DFT results

When the (N_C–N_i) defect complex in 4H-CSi (#186) (on the quasi-cubic site of C, net spin 0 μB at charge +2 and 1 μB at charge +1) is calculated with DD-r2SCAN (remark: the pair isn't bound at some charges; such values missed their lab check), the relaxation energy (charge +2, from the geometry of charge +1) is 0.47 eV, the Huang Rhys factor (charge +2, from the geometry of charge +1) is 6.2, the effective phonon energy (charge +2, along the +2/+1 configuration coordinate) is 70 meV, the relaxation energy (charge +1, from the geometry of charge +2) is 0.51 eV, the Huang Rhys factor (charge +1, from the geometry of charge +2) is 6.3 and the effective phonon energy (charge +1, along the +2/+1 configuration coordinate) is 75 meV. When N2O over chlorinated rutile TiO2(110) bearing Cl at 2.6 nm⁻² in terminal and 2.6 nm⁻² in bridging sites (coverage 0.87 per nm², intact) is calculated with rev-vdW-DF2//r2SCAN+rVV10 (remark: not checked against measurements; depends on the slab's thickness), the adsorption energy (negative if bound) is -0.49 eV. When As on Si's site next to Hf on Si's site in alpha-quartz SiO2 (P3221) (charge 0, spin 1/2, about C1 symmetry, nucleus: O with 1 Si at 1.62 Å and 1 As at 1.79 Å, 1.79 Å from the atom with the most spin) is calculated with HSE06 hybrid DFT (remark: this charge is never the stable one), the isotropic ¹⁷O hyperfine coupling a is -135 MHz, the axial ¹⁷O hyperfine coupling b (A∥ = a + 2b) is -31.5 MHz, the quadrupole coupling eQVzz/h of ¹⁷O is -6.54 MHz, the field-gradient asymmetry η is 0.45, the net spin on the atom (in its Voronoi cell) is 0.184 electrons and the net s spin on the atom (in its PAW sphere) is 0.016 electrons. When the aqueous cleavage of the Si-O bond of Si(C2H5)(CH3)2-OSiH3 (a cluster model of a silylated oxide or low-k film) by OH⁻ (3 further explicit waters, etchant at 1 mol/L, associative path) is calculated with r2SCAN-D4/SMD//B3LYP-D4 (remark: this method missed its lab check), the Gibbs energy barrier at 25 °C (largest rise from the reactants or any minimum reached first) is 72.2 kJ/mol and the log10 of the Eyring rate per bond in s⁻¹ (25 °C, 1 mol/L of etchant) is 0.1.